Calculated properties

Crystal, Space group, Case, Functional, Remark, Result
MgPb2Se3, P-3m1, "(10-10) surface, 3.6 Å film", HSE06, -, calculated band gap 1.55 eV
Sc6Se5S, C2/m, -, PBEsol, without LO-TO splitting, maximum zone-center phonon frequency (no LO-TO splitting) 417 cm^-1
cubic perovskite BaMoO3, Pm-3m, -, SCAN, -, density of electronic states g(E) within roughly 0.4 eV on either side of the Fermi level 0.403 states/eV per atom
LiFeSnPbO6, R3, -, LDA+SOC, doubtful: it includes the strain energy of another functional's geometry, alloy formation enthalpy from the R3 parent compounds LiFePb2O6 and LiFeSn2O6 -36.08 meV atom⁻¹
Co2AgCu(11-20) slab, R-3m, 3.9 Å thick layer, HSE06, -, magnetic moment 1.05 μ_B/atom
Hf3ZrPd2, P4mm, "(110) surface, 9.3 Å film", HSE06, doubtful: it includes the strain energy of another functional's geometry, γ_surf 1.89 J/m2
Ca2Pd7GaP3, I-4m2, -, WC, -, density of electronic states g(E) within roughly 0.4 eV on either side of the Fermi level 0.408 states/eV per atom
MnPd6In, P4/mmm, "neutral Pd-on-In antisite, 32 atoms per supercell", PBEsol, -, density of electronic states g(E) within roughly 0.4 eV on either side of the Fermi level 0.963 states/eV per atom; spin polarisation of the electronic states near the Fermi level 3.42 %; net μ_spin per cell 17.96 μ_B; maximum atom-resolved spin moment 3.882 μ_B